Simulation summary

Formula & Space group & Case & Functional & Remark & Result \\
\hline
Zr5Te6 & P-3m1 & Y substituting for Zr (site 1 of 4), 1 in 15 & GGA-PBEsol & - & ΔE_sub -0.48 eV \\
Zr2GaN & #194 & neutral Va_Ga, 32-atom simulation cell, with respect to the elemental phases & HSE06 & doubtful: it includes the strain energy of another functional's geometry & formation energy E_f 2.93 eV \\
BPSe4 & #82 & - & PET-OMat-S (machine-learned potential) & - & K0 26 GPa \\
La2YO3 & #164 & - & SevenNet-0 (machine-learned potential) & - & isotropic shear modulus μ (Hill approximation) 46.31 GPa; Young's modulus (Voigt–Reuss–Hill average) 123.1 GPa; elastic modulus C11 171.1 GPa; elastic modulus C12 88.19 GPa; elastic modulus C13 94.94 GPa; elastic modulus C33 183.2 GPa \\
CoNi3 (11-20) & #166 & 4.9 Å thick film & HSE06 & - & computed electronic band gap 0.00 eV \\
MgCd3STe3 (11-20) & #160 & 11.2 Å thick film & HSE06 & - & mean nearest-neighbor separation 2.678 Å; slab thickness between the outermost nuclei 9.699 Å; minimum distance between any two atoms 2.464 Å \\
WMo3S8 & #187 & neutral Va_Mo (site 2 of 2), 48 atoms/cell & EV93 & doubtful: the moment doesn't fit the electron count, so bands are partly filled on this k-mesh & cell spin magnetic moment 1.773 μ_B; largest on-site spin moment 0.280 μ_B \\
Sb8Se5STe6 & #8 & - & rev-vdW-DF2 & doubtful: the gap is so narrow that the bands may be inverted & hole eff. mass (directional harmonic avg.) 0.162 m₀ \\
Au3TaSe4 & #215 & Mg_Au, 1 in every 12 substituted & r²SCAN & - & average distance from the impurity site to the 4 nearest atoms 2.557 Å; relative variation of the volume per atom 1.384 % \\
VHfTaC3 & I4mm & (100) surface, 4.7 Å film & HSE06 & - & density of states within about 0.2 eV of the Fermi energy 0.279 states/eV per atom \\
Sc3Pd2Zn7 & #12 & Ni_Pd, 1 in every 6 substituted & r2SCAN+rVV10 & doubtful: it includes the strain energy of another functional's geometry & ΔE_sub 0.84 eV \\
FePt2Au & - & (11-20) film, approx. thickness 8 Å, Cu instead of the outermost Au & r²SCAN & - & computed electronic band gap 0.00 eV \\
Sc3NiAu2 & #164 & Pt_Au (site 3 of 3), x_Pt = 25% & r²SCAN & - & lattice constant a 4.649 Å; cell parameter along the c axis 11.52 Å; average distance from the impurity site to the 14 nearest atoms 3.028 Å; relative variation of the volume per atom -1.581 % \\
Ba2TiRuO6 & I4/mmm & neutral O vacancy, 30-atom cell, from the pure elements & r²SCAN & - & formation energy E_f 4.14 eV \\
PtAuGa2 & - & (110) film, about 9 Å thick (on the ordered crystal's own axes) & HSEsol & - & density of states within about 0.2 eV of the Fermi energy 0.244 states/eV per atom \\
double perovskite Sr2CoWO6 (100) & #87 & 11.0 Å thick film & r2SCAN+rVV10 & not the ground state & E_vac − E_CBM 4.26 eV \\